DFT results

B3LYP-D4/C-PCM predicts that the third transition state in the aqueous oxidation of the Si-H bond of Si(SiH3)(OH)2-H (a cluster model of silicon) by peracetic acid (3 further explicit waters, etchant at 1 mol/L, multistep oxidation; at this point: H-O forms, Si-H breaks, O-O breaks and 3 H transfers) has an interatomic distance r(Si-H) for the bond to the departing group of 1.585 Å and an abs(ν_imag) of 583 1/cm.
B3LYP-D4/C-PCM gives the first transition state in the aqueous cleavage of the Si-H bond of SiH3-H by OH⁻ (3 further explicit waters, etchant at 1 mol/L, associative path; at this point: Si-O forms) an interatomic distance r(Si-H) for the bond to the departing group of 1.481 Å, an abs(ν_imag) of 99 1/cm, a d(Si–O) of the forming bond of 2.512 Å and an attack angle relative to the bond to the leaving group of 79 °.
B3LYP-D4/C-PCM gives the intermediate in the aqueous oxidation of the Si-H bond of SiH(SiH3)2-H (a cluster model of silicon) by H2O2 with NH3 (3 further explicit waters, etchant at 1 mol/L, its parts already together, multistep oxidation; at this point: adduct) an interatomic distance r(Si-H) for the bond to the departing group of 1.494 Å, a Si-O bond length (entering group) of 1.975 Å and an entering group–reaction centre–leaving group bond angle of 88 °.
ωB97X-D3(BJ) predicts that the transition state of the gas-phase ligand exchange MoH2Cp2 + SiH2Cl2 → MoHCp2Cl + SiH3Cl (singlet path) has a bond-forming Si···H distance of 1.49 Å and a Mayer bond order between the bond-forming Si and H atoms of 0.75.
B3LYP-D4/C-PCM predicts that the second transition state in the aqueous oxidation of the Si-H bond of Si(SiH3)(OH)2-H (a cluster model of silicon) by H2O2 (3 further explicit waters, etchant at 1 mol/L, multistep oxidation; at this point: H-O forms, Si-H breaks, O-O breaks and H transfer) has an interatomic distance r(Si-H) for the bond to the departing group of 1.595 Å and an abs(ν_imag) of 585 1/cm.
ωB97X-D3(BJ) gives the formation of SiHI2 and H2 from SiH2I2 and a free H atom via gas-phase abstraction a Si–H bond distance (reacting bond, first reactant) of 1.48 Å, a Si-H Mayer BO (reacting bond, reactant 1) of 0.94 and a q(Si) (Hirshfeld, reactant 1) of 0.24 e.
B3LYP-D4/C-PCM gives the first transition state in the aqueous cleavage of the Si-H bond of Si(SiH3)(CH3)(OH)-H (a cluster model of silicon with carbon) by F⁻ (3 further explicit waters, etchant at 1 mol/L, associative path; at this point: Si-F forms) an interatomic distance r(Si-H) for the bond to the departing group of 1.479 Å, an abs(ν_imag) of 47 1/cm, a d(Si–F) of the forming bond of 2.274 Å and an attack angle relative to the bond to the leaving group of 77 °.
B3LYP-D4/C-PCM gives the first transition state in the aqueous cleavage of the Si-H bond of Si(GeH3)3-H (a cluster model of SiGe) by HF (3 further explicit waters, etchant at 1 mol/L, associative path; at this point: Si-F forms and 2 H transfers) an interatomic distance r(Si-H) for the bond to the departing group of 1.488 Å, an abs(ν_imag) of 386 1/cm, a d(Si–F) of the forming bond of 1.929 Å and an attack angle relative to the bond to the leaving group of 86 °.
ωB97X-D3(BJ) gives the gas-phase ligand-exchange reaction SiH2I2 + Al(CH3)3 → SiHI2CH3 + AlH(CH3)2 a Si–H bond distance (reacting bond, first reactant) of 1.48 Å, a Si-H Mayer BO (reacting bond, reactant 1) of 0.94, a q(Si) (Hirshfeld, reactant 1) of 0.24 e, a length of the reacting Al–C bond in the second reactant of 1.96 Å, a MBO(Al–C) for the reacting bond in the second reactant of 1.05 and a Hirshfeld charge on Al in the second reactant of 0.59 e.
ωB97X-D3(BJ) gives the gas-phase ligand-exchange TS for SiHCl3 + TiCl4 → SiCl4 + TiHCl3 (singlet pathway) a r(Si–H) for the bond being broken of 1.56 Å, a Mayer bond index of the breaking Si···H bond of 0.55, a r(Ti–Cl) for the bond being broken of 2.34 Å, a Mayer bond index of the breaking Ti···Cl bond of 0.72, a bond-forming Si···Cl distance of 2.33 Å and a Mayer bond order between the bond-forming Si and Cl atoms of 0.63.
ωB97X-D3(BJ) gives gaseous SiHClI⁻ (singlet, anion of: chloroiodosilyl radical) a Si–H separation of 1.524 Å, a Si–Cl separation of 2.196 Å, a Si–I separation of 2.607 Å, a Cl–Si–H angle of 94 °, a Cl–Si–I angle of 99 ° and a H–Si–I angle of 91 °.
B3LYP-D4/C-PCM gives the second transition state in the aqueous oxidation of the Si-H bond of Si(GeH3)2(SiH3)-H (a cluster model of SiGe) by H2O2 (3 further explicit waters, etchant at 1 mol/L, multistep oxidation; at this point: H-O forms, Si-H breaks and O-O breaks) an interatomic distance r(Si-H) for the bond to the departing group of 1.546 Å and an abs(ν_imag) of 556 1/cm.
ωB97X-D3(BJ) predicts that gaseous SiH2(SiMe3) (name: dihydrido(trimethylsilyl)silicon) has a distance from the silicon centre to a ligand hydrogen atom of 1.493 Å, a Si–Si interatomic distance of 2.326 Å, a H-Si-H angle (at the central atom) of 108 degrees and a H-Si-Si angle (at the central atom) of 115 degrees.
ωB97X-D3(BJ) predicts that the transition state of the gas-phase ligand exchange SiH3N(CH3)2 + Al(C2H5)3 → SiH2(CH2CH3)(N(CH3)2) + AlH(C2H5)2 (singlet path) has a r(Si–H) for the bond being broken of 1.64 Å, a Mayer bond index of the breaking Si···H bond of 0.45, a r(Al–C) for the bond being broken of 2.08 Å, a Mayer bond index of the breaking Al···C bond of 0.63, a bond-forming Si···C distance of 2.30 Å and a Mayer bond order between the bond-forming Si and C atoms of 0.45.
ωB97X-D3(BJ) gives gaseous SiH2(NEtMe)⁺ (singlet, cation of: (ethylmethylamido)dihydridosilicon) a distance from the silicon centre to a ligand hydrogen atom of 1.464 Å, a Si–N separation of 1.637 Å, a bond angle ∠(H–Si–H) of 122 °, a smallest H–Si–N bond angle of 116 ° and a θ_max(H–Si–N) of 122 °.
ωB97X-D3(BJ) gives gaseous SiH(NCO)⁻ (doublet, anion of: hydrido(isocyanato)silicon) a Si–H separation of 1.540 Å, a Si–N separation of 1.838 Å and a H–Si–N angle of 94 °.
B3LYP-D4/C-PCM predicts that the intermediate in the aqueous cleavage of the Si-H bond of Si(GeH3)2(SiH3)-H (a cluster model of SiGe) by F⁻ (3 further explicit waters, etchant at 1 mol/L, associative path; at this point: adduct) has an interatomic distance r(Si-H) for the bond to the departing group of 1.488 Å, a Si-F bond length (entering group) of 1.918 Å and an entering group–reaction centre–leaving group bond angle of 86 °.
B3LYP-D4/C-PCM gives the intermediate in the aqueous oxidation of the Si-H bond of Si-H at a corner of a ten-atom cage cut from silicon and capped with H, as on a (111) face (a cluster model of silicon) by HO2⁻ (3 further explicit waters, etchant at 1 mol/L, multistep oxidation; at this point: adduct) an interatomic distance r(Si-H) for the bond to the departing group of 1.498 Å, a Si-O bond length (entering group) of 1.863 Å and an entering group–reaction centre–leaving group bond angle of 92 °.
ωB97X-D3(BJ) gives the TS of the protolysis SiH2Cl2(g) + CH3CH(CH3)OH(g) → SiHCl2OCH(CH3)2(g) + H2(g) (singlet pathway) a r(Si–H) for the bond being broken of 1.72 Å, a Mayer bond index of the breaking Si···H bond of 0.57, a r(H–O) for the bond being broken of 1.13 Å, a Mayer bond index of the breaking H···O bond of 0.49, a bond-forming Si···O distance of 1.77 Å and a Mayer bond order between the bond-forming Si and O atoms of 0.79.
ωB97X-D3(BJ) gives gaseous SiH(NiPr2)⁻ (doublet, anion of: (diisopropylamido)hydridosilicon) (remark: more diffuse functions might bind the anion more) a distance from the silicon centre to a ligand hydrogen atom of 1.544 Å, a Si–N separation of 1.806 Å and a H–Si–N angle of 96 °.
ωB97X-D3(BJ) predicts that the gas-phase transition structure for abstraction by H from SiH2Cl2, forming SiHCl2 and H2 (on the doublet surface) has a r(Si–H) for the bond being broken of 1.57 Å, a Mayer bond index of the breaking Si···H bond of 0.74, a forming H-H bond distance of 1.19 Å and a Mayer bond order of the nascent H–H bond of 0.19.
B3LYP-D4/C-PCM predicts that the transition state in the aqueous cleavage of the Si-H bond of Si(SiH3)3-H (a cluster model of silicon) by HF with HCl (3 further explicit waters, etchant at 1 mol/L, its parts already together, direct path with no adduct; at this point: Si-F forms, Si-H breaks and 2 H transfers) has an interatomic distance r(Si-H) for the bond to the departing group of 1.574 Å, an abs(ν_imag) of 126 1/cm, a d(Si–F) of the forming bond of 2.145 Å and an attack angle relative to the bond to the leaving group of 179 °.
B3LYP-D4/C-PCM gives the second transition state in the aqueous cleavage of the Si-H bond of Si(SiH3)(CH3)(OH)-H (a cluster model of silicon with carbon) by HF2⁻ (3 further explicit waters, etchant at 1 mol/L, associative path; at this point: Si-H breaks and H transfer) an interatomic distance r(Si-H) for the bond to the departing group of 1.765 Å and an abs(ν_imag) of 424 1/cm.
B3LYP-D4/C-PCM gives the first transition state in the aqueous cleavage of the Si-H bond of SiH(SiH3)2-H (a cluster model of silicon) by OH⁻ (4 further explicit waters, etchant at 1 mol/L, associative path; at this point: Si-O forms) an interatomic distance r(Si-H) for the bond to the departing group of 1.545 Å, an abs(ν_imag) of 82 1/cm, a d(Si–O) of the forming bond of 2.177 Å and an attack angle relative to the bond to the leaving group of 176 °.
B3LYP-D4/C-PCM gives the second transition state in the aqueous cleavage of the Si-H bond of Si(OH)2F-H by OH⁻ (3 further explicit waters, etchant at 1 mol/L, associative path; at this point: Si-H breaks) an interatomic distance r(Si-H) for the bond to the departing group of 2.305 Å and an abs(ν_imag) of 368 1/cm.
PBE0-D3(BJ) gives gaseous SiHMe3 a d(Si-H), centre to ligand of 1.493 Å, a d(Si-C), centre to ligand of 1.873 Å, an intrinsic atomic orbital charge on the central Si of 1.03 e and a Bader partial charge on the Si centre of 2.81 e.
ωB97X-D3(BJ) gives gaseous SiH3(nPr) (name: propylsilane) a distance from the silicon centre to a ligand hydrogen atom of 1.489 Å, a distance from the silicon centre to a ligand carbon atom of 1.873 Å, a smallest C–Si–H bond angle of 110 °, a θ_max(C–Si–H) of 111 ° and a bond angle ∠(H–Si–H) of 108 °.
B3LYP-D4/C-PCM predicts that the intermediate in the aqueous cleavage of the Si-H bond of Si(SiH3)3-H (a cluster model of silicon) by water (helped by F⁻) (3 further explicit waters, etchant at 1 mol/L, associative path; at this point: adduct) has an interatomic distance r(Si-H) for the bond to the departing group of 1.619 Å, a Si-O bond length (entering group) of 1.943 Å and an entering group–reaction centre–leaving group bond angle of 178 °.
ωB97X-D3(BJ) gives gaseous SiH3(NiPr2)⁺ (doublet, cation of: (diisopropylamino)silane (DIPAS)) a distance from the silicon centre to a ligand hydrogen atom of 1.477 Å, a Si–N separation of 1.825 Å, a smallest angle between two Si–H bonds at the same Si atom of 113 °, a largest H–Si–H bond angle of 114 °, a smallest H–Si–N bond angle of 103 ° and a θ_max(H–Si–N) of 109 °.
ωB97X-D3(BJ) gives the intermediate complex on the reactant side of the transition state for the gas-phase insertion SiH(CH3)3 + SiH2 → CH3Si(CH3)2SiH3 (singlet spin state) a silicon–hydrogen distance for the bond that the reaction cleaves of 1.60 Å, a MBO of the Si–H bond that breaks in the reaction of 0.51, an internuclear distance R(Si–Si) of the bond created by the reaction of 2.80 Å, a Si–Si Mayer bond order (bond formed in the reaction) of 0.38, a r_Si–H (bond formed during the reaction) of 1.65 Å and a Mayer bond order of the new Si–H bond made by the reaction of 0.43.
ωB97X-D3(BJ) gives gaseous SiH2(OtBu)⁻ (singlet, anion of: (tert-butoxo)dihydridosilicon) a distance from the silicon centre to a ligand hydrogen atom of 1.556 Å, a Si–O separation of 1.749 Å, a bond angle ∠(H–Si–H) of 92 ° and a H–Si–O angle of 101 °.
B3LYP-D4/C-PCM gives the first transition state in the aqueous cleavage of the Si-H bond of SiH(GeH3)2-H (a cluster model of SiGe) by HF (3 further explicit waters, etchant at 1 mol/L, associative path; at this point: Si-F forms and 2 H transfers) an interatomic distance r(Si-H) for the bond to the departing group of 1.488 Å, an abs(ν_imag) of 434 1/cm, a d(Si–F) of the forming bond of 1.919 Å and an attack angle relative to the bond to the leaving group of 86 °.